RhAl-on-RhAl(110) thermal ALD (Al/Rh-terminated starting surface, RhH(PF3)4 pulse then AlH(CH3)2 pulse), doses: 10 Pa for 2 s then 100 Pa for 10 s, with 5 s purges | a mean-field microkinetic model on rev-vdW-DF2 (worse than guessing on published processes) (remark: this model missed its lab check; growth from the precursor alone may be false; saturation is unsure, as dense layers rebuild the surface; no growth of RhAl, with solid C favoured; that may be false, as this functional puts deposition too far uphill; not yet steady) | net growth per cycle (GPC) of Al at 200 °C 0.0096 atoms/nm² | net growth per cycle (GPC) of Rh at 200 °C 0.00 atoms/nm²
thermal ALD of CoAl on Al/Co-terminated CoAl(110) from Co(iPr-dad)2, then AlH3(N(CH3)3), doses: 10 Pa for 2 s then 100 Pa for 10 s, with 5 s purges, iPr-dad: 1,4-diisopropyl-1,4-diazabutadiene | a mean-field microkinetic model on optB88-vdW//rev-vdW-DF2 (worse than guessing on published processes) (remark: this model missed its lab check; the model has no sink for the precursor's carbon, so any that stays limits growth; the cycles deposit an excess of the co-reactant's metal, off the film's composition, with solid AlN favoured; the co-reactant alone keeps depositing its own metal) | net growth per cycle (GPC) of Al at 400 °C 1.1e+07 atoms/nm² | net growth per cycle (GPC) of Co at 400 °C 0.27 atoms/nm²
thermal ALD of RuAl on Al-terminated RuAl(100) from Ru(EtCp)2, then Al(CH3)3, then H2, doses: 10 Pa for 2 s then 100 Pa for 10 s then 100 Pa for 10 s, with 5 s purges | a mean-field microkinetic model on r2SCAN+rVV10//rev-vdW-DF2 (worse than guessing on published processes) (remark: this model missed its lab check; depends on steps whose barriers are unknown; the model has no sink for the precursor's carbon, so any that stays limits growth; the cycles deposit an excess of the co-reactant's metal; the co-reactant alone keeps depositing its own metal) | net growth per cycle (GPC) of Al at 400 °C 67 atoms/nm² | net growth per cycle (GPC) of Ru at 400 °C 0.00 atoms/nm²
thermal ALD of Al3Ta on Al-terminated Al3Ta(110) from Ta((CH3)3CN)(N(CH3)2)3, then AlI3, then H2, doses: 10 Pa for 2 s then 100 Pa for 10 s then 100 Pa for 10 s, with 5 s purges | a mean-field microkinetic model on r2SCAN+rVV10//rev-vdW-DF2 (worse than guessing on published processes) (remark: this model missed its lab check; growth from the precursor alone may be false; the model has no sink for the precursor's carbon, so any that stays limits growth; some by-products' volatility is assumed; saturation is unsure, as dense layers rebuild the surface; no growth of Al3Ta, with solid TaC favoured; that may be false, as this functional puts deposition too far uphill) | net growth per cycle (GPC) of Al at 100 °C 0.00 atoms/nm² | net growth per cycle (GPC) of Ta at 100 °C 0.00 atoms/nm² | net growth per cycle (GPC) of Al at 200 °C 0.00 atoms/nm² | net growth per cycle (GPC) of Ta at 200 °C 0.00 atoms/nm²
thermal ALD of Al3Sc on Al/Sc-terminated Al3Sc(111) from Sc(N(CH3)2)3, then AlH(CH3)2, doses: 10 Pa for 2 s then 100 Pa for 10 s, with 5 s purges | a mean-field microkinetic model on RPBE//rev-vdW-DF2 (worse than guessing on published processes) (remark: this model missed its lab check; growth from the precursor alone may be false; the model has no sink for the precursor's carbon, so any that stays limits growth; saturation is unsure, as dense layers rebuild the surface; no growth of Al3Sc; that may be false, as this functional puts deposition too far uphill) | net growth per cycle (GPC) of Al at 100 °C 0.00 atoms/nm² | net growth per cycle (GPC) of Sc at 100 °C 0.00 atoms/nm²
thermal ALD of IrAl on Al/Ir-terminated IrAl(110) from IrH(PF3)4, then AlH(CH3)2, doses: 10 Pa for 2 s then 100 Pa for 10 s, with 5 s purges | a mean-field microkinetic model on rev-vdW-DF2 (worse than guessing on published processes) (remark: this model missed its lab check; growth from the precursor alone may be false; saturation is unsure, as dense layers rebuild the surface; no growth of IrAl, with solid C favoured; that may be false, as this functional puts deposition too far uphill) | net growth per cycle (GPC) of Al at 100 °C 0.00 atoms/nm² | net growth per cycle (GPC) of Ir at 100 °C 0.00 atoms/nm² | net growth per cycle (GPC) of Al at 200 °C 0.00 atoms/nm² | net growth per cycle (GPC) of Ir at 200 °C 0.00 atoms/nm²
thermal ALD of Al3Ti on Al-terminated Al3Ti(110) from TiCl4, then Al(C2H5)3, doses: 10 Pa for 2 s then 100 Pa for 10 s, with 5 s purges | a mean-field microkinetic model on rev-vdW-DF2 (worse than guessing on published processes) (remark: this model missed its lab check; saturation is unsure, as dense layers rebuild the surface; etching, with solid C favoured; that may be false, as this functional puts deposition too far uphill; the amount may depend on the film's assumed reach; the co-reactant alone keeps depositing its own metal) | net growth per cycle (GPC) of Al at 400 °C -10 atoms/nm² | net growth per cycle (GPC) of Ti at 400 °C -3.4 atoms/nm²
thermal ALD of NiAl on Al/Ni-terminated NiAl(110) from Ni(acac)2, then Al(CH3)3, doses: 10 Pa for 2 s then 100 Pa for 10 s, with 5 s purges, acac: acetylacetonate | a mean-field microkinetic model on RPBE//rev-vdW-DF2 (worse than guessing on published processes) (remark: this model missed its lab check; the model has no sink for the precursor's carbon, so any that stays limits growth; no growth of NiAl; that may be false, as this functional puts deposition too far uphill) | net growth per cycle (GPC) of Al at 100 °C 0.00 atoms/nm² | net growth per cycle (GPC) of Ni at 100 °C 0.00 atoms/nm²
thermal ALD of CuAl2 on Al-terminated θ-CuAl2(001) from Cu(hfac)(vtms), then Al(CH3)3, then H2, doses: 10 Pa for 2 s then 100 Pa for 10 s then 100 Pa for 10 s, with 5 s purges, hfac: hexafluoroacetylacetonate, vtms: vinyltrimethylsilane, SiC5H12 | a mean-field microkinetic model on rev-vdW-DF2 (worse than guessing on published processes) (remark: this model missed its lab check; the model has no sink for the precursor's carbon, so any that stays limits growth; saturation is unsure, as dense layers rebuild the surface; no growth of CuAl2, with solid C favoured; that may be false, as this functional puts deposition too far uphill) | net growth per cycle (GPC) of Al at 100 °C 0.00 atoms/nm² | net growth per cycle (GPC) of Cu at 100 °C 0.00 atoms/nm² | net growth per cycle (GPC) of Al at 200 °C 0.00 atoms/nm² | net growth per cycle (GPC) of Cu at 200 °C 0.00 atoms/nm²
thermal ALD of TiAl on Al-terminated γ-TiAl(110) from Ti(N(CH3)2)4, then AlH(CH3)2, doses: 10 Pa for 2 s then 100 Pa for 10 s, with 5 s purges | a mean-field microkinetic model on RPBE//rev-vdW-DF2 (worse than guessing on published processes) (remark: this model missed its lab check; the model has no sink for the precursor's carbon, so any that stays limits growth; some by-products' volatility is assumed; saturation is unsure, as dense layers rebuild the surface; no growth of TiAl, with solid TiC favoured; that may be false, as this functional puts deposition too far uphill; not yet steady) | net growth per cycle (GPC) of Al at 200 °C 0.00 atoms/nm² | net growth per cycle (GPC) of Ti at 200 °C 0.00 atoms/nm²